Computed values

With RPBE//rev-vdW-DF2, we obtain for the reaction Si2Cl6* → SiCl2SiCl3* + Cl* on Si-terminated CoSi2(111) precovered with 2.7 Co per nm² (1.12 nm² cell) (remark: not checked against measurements; an adsorbate has partly split) a reaction energy at infinite separation of the adsorbed species of -1.30 eV. Calculations on the reaction Ru(tmm)(CO)3 → Ru(tmm)(CO)2* + CO* (Ru(tmm)(CO)3 = tricarbonyl(trimethylenemethane)ruthenium) at a full inhibitor layer of trimethoxy(propyl)silane (bound by Si(nPr)(OMe)3 → SiC5H13O2* + CH3O*; 1.7 per nm²) on TiN(100) (clean surface) (1.78 nm² cell) with optB88-vdW//r2SCAN+rVV10 (remark: not checked against measurements) yield an E(adsorbed products) − E(separated reactants) of 0.05 eV. With rev-vdW-DF2//r2SCAN+rVV10, we obtain for the reaction H* + H* → H2(g) (recombinative desorption) at two neighbouring top atoms (Ga-H and Ga-H) on H-covered GaN(0001), with one In atom in the nearest like top site that isn't bonded to the site (H on three top atoms in four, 1.05 nm² cell) (remark: not checked against measurements; a state may be no true minimum) a ΔE_rxn (adsorbed products, before desorption) of 2.09 eV and a desorption energy of the gaseous product of 0.13 eV. With optB88-vdW//rev-vdW-DF2, we obtain for the reaction cyclo[C(CC)CCHCCHCH]* + O* → cyclo[C(CC)CCCCHCH]* + OH* on Ru(10-11) (remark: not checked against measurements) a reaction energy at infinite separation of the adsorbed species of 0.89 eV. Calculations on the reaction O-H* + Ru(EtCp)2 → O-Ru(EtCp)* + EtCpH (Ru(EtCp)2 = bis(ethylcyclopentadienyl)ruthenium) at a full inhibitor layer of HCOOH (bound by HCOOH + OH* → CHO2* + H2O; 4.1 per nm²), less one molecule per cell, on non-crystalline SiO2 with 4.1 surface OH groups per square nanometer (1.45 nm² cell) with optB88-vdW//r2SCAN+rVV10 (remark: not checked against measurements; one patch of a glass that a learned potential made; the slab has a lower form) yield an E(adsorbed products) − E(separated reactants) of 0.92 eV and an energy of the separated products relative to the separated reactants of 1.33 eV. With optB88-vdW//rev-vdW-DF2, we obtain for the elementary step SiH2N(CH3)2* + * → N(CH3)2* + SiH2* on W(110) (remark: not checked against measurements) a reaction energy at infinite separation of the adsorbed species of -0.25 eV. Calculations on the reaction MoCp(CO)2* → MoCp(CO)* + CO* on Mo(321) with optB88-vdW//rev-vdW-DF2 (remark: this method puts whole depositions too far uphill) yield a reaction energy at infinite separation of the adsorbed species of -0.35 eV. Calculations on IrF2* + H* -> IrF* + HF* on Ir (111) with RPBE//rev-vdW-DF2 (remark: this method puts whole depositions too far uphill) yield a reaction energy at infinite separation of the adsorbed species of -0.41 eV.